Computed values

Compound, Symmetry, Method, Calculated band gap [eV]
Cs2ZnTeS, P21/m, HSE06, 2.6
K2PaU2S6, C2/m, HSE06, 0.8
RbCuScSe3, Cmcm, HSE06, 0.0
AuSnP2, C2/m, r2SCAN, 0.0
Li3Cu4CrO8, C2/m, HSE06, 0.0
TlLaP2Se6, P2_1/c, HSE06, 2.6
AgSnGeS4, Imma, HSE06, 0.0
RbHgPuS3, Cmcm, HSE06, 1.9
WFeRu2, P4/mmm, HSE06, 0.0
YRhPdGe2, P4/nmm, HSE06, 0.0
LiSrInO3, P2_1/m, r2SCAN, 3.3
ScCuZn2, Cmcm, r2SCAN, 0.0
BiMgO3, P2_1/c, GW (G₀W₀@r2SCAN), 2.6
Ag2TeF6, P4_2/mnm, HSE06, 4.0
NiAs-type nickel monotelluride, -, HSE06, 0.0
Ca2MnSnCl8, P2/m, r2SCAN+U+rVV10, 3.5